According to PBEsol+D3, Sn6Si3Ge [R3m] (remark: doubtful: it includes the strain energy of another functional's geometry) has an energy of mixing from Sn3Ge2 and Sn3Si2 in the R3m structure of 5.943 meV/atom.
At the HSE level, Sn6SiGe3 [R3m] shows an energy of mixing from Sn3Ge2 and Sn3Si2 in the R3m structure of -0.656 meV/atom.